Simulation summary

ordered Ti0.5Hf0.5Si0.5Ge0.5 (Pmmm) was studied in DFT (PBEsol), where its theoretical band gap equals 0.0 eV.

Within DFT (PBEsol), Hf2WMo3N6 (P3m1) (-1.5% biaxial strain in the (0001) plane) is found to have a V/N of 10 Å³/atom.

Ni9Ga3C (P4/mmm) (-1.5% biaxial strain in the (001) plane) was studied in PET-OMat-S (machine-learned potential), where its V/N equals 11 Å³/atom.

Within GFN1-xTB (tight binding), 21R-carborundum ((0001)-plane biaxial strain: +1.6%, cell clamped out of plane) is found to have a harmonic average of the effective mass of holes over crystal directions of 0.746 mₑ. In experiments on unstrained SiC (6H, P63mc), the hole mass is 1 m_e (single overall value).

tetragonal zirconium(IV) oxide was studied in rSCAN, where its theoretical direct band gap equals 4.700 eV. Measurements on ZrO2 (tetragonal, P42/nmc) find a smallest direct gap of 5.87 eV (film, nanostructure, 5 nm layers in Al2O3 nanolaminate, Al2O3 absorption subtracted, optical transmission and reflection).

BaTi3O6 (P4/mmm) (pressure: 3 GPa) was studied in DFT (PBE), where its magnetization M equals 0.2 Bohr magnetons per atom.

Within TPSS, Nb2O4Se (C2/m) (pressure: 6 GPa) is found to have a N(E) within ~0.2 eV of EF of 0.336 states/eV per atom.

CoNi3 (Cmmm) ((001)-plane biaxial strain: +2%, cell clamped out of plane) was studied in MEAM (force field), where its strain-induced change in total energy equals 12.27 meV atom⁻¹ and its mean in-plane stress σ∥ (positive = tensile) equals 8.499 GPa.

Within PET-OMat-S+D3(BJ) (machine-learned potential), ordered In0.5Ga0.5N (P3m1) ([0001], [1-100] shear strain component = +3.6%) (remark: without LO-TO splitting) is found to have a highest optical phonon frequency at Γ of 641 cm^-1.

PbAl2ZrO6 (Imm2) was studied in DFT-LDA (remark: doubtful: it includes the strain energy of another functional's geometry), where its E_form equals -3.0 eV atom⁻¹.

bismoclite (bismuth(III) oxychloride) (ε_[110] = +3%, uniaxial) was studied in PBE+D3(BJ), where its mean ε_trans equals -1.024 %.

CrMnSTe (P3m1) was studied in LAK, where its theoretical band gap equals 0.0 eV.

Ru2Co3Ni3 (P4mm) was studied in DFT (PBE), where its N(E) within ~0.2 eV of EF equals 1.507 states/eV per atom, its spin polarization around the Fermi energy equals -7.28 % and its largest local spin magnetic moment μ_spin equals 1.530 Bohr magnetons.

Within DFT (PBE), ordered Zr0.5Ti0.5Si0.75Ge0.25 (Pm) (+2.4% equibiaxial strain in (100)) is found to have a N(E) within ~0.2 eV of EF of 0.392 states/eV per atom, a strain-induced change in total energy of 14.41 meV atom⁻¹ and a mean in-plane stress σ∥ (positive = tensile) of 5.642 GPa.

Within HSE06@PBE, a freestanding sheet of PbSe (lead monoselenide) is found to have an electron affinity χ of 3.0 eV.

TiSnS4 (C2/m) was studied in MACE-MPA-0 (machine-learned potential) (remark: doubtful: it includes the strain energy of another functional's geometry), where its E_form equals -0.8 eV atom⁻¹.

Within HSE06 hybrid DFT, AsPN2I4 (Cm) is found to have a theoretical direct band gap of 2.091 eV.

A freestanding sheet of WPI was studied in DFT (PBEsol) (remark: doubtful), where its E_vac − EF equals 5.0 eV.

Within PET-OMat-S (machine-learned potential), TlIn2P3 (I-4m2) is found to have a lowest ω_opt(Γ) (< 0 if imaginary) of 44.73 cm^-1.

Within r2SCAN meta-GGA, TiTa (Pmm2) is found to have a N(E) within ~0.2 eV of EF of 1.165 states/eV per atom.

Within DFT (PBEsol), ZrNbN2 (P-6m2) (-1% biaxial strain in the (0001) plane) is found to have a V/N of 11 Å³/atom.

Within DFT (PBEsol), GeBiInSe4 (I-4m2) is found to have a density of 6.552 g/cm³, an average nearest-neighbor distance of 2.700 angstrom, a cell length a of 5.715 angstrom, a cell parameter along the c axis of 11.05 angstrom and a mean bond length between the In site and its 6 nearest neighbours of 2.803 angstrom.

MnCl2 (P42/nmc) was studied in DFT-LDA (remark: not the ground state), where its largest local spin magnetic moment μ_spin equals 4.373 Bohr magnetons.

A sheet of Ga4SSe2Te3 was studied in HSE06@PBE (remark: doubtful), where its electron affinity χ equals 3.9 eV.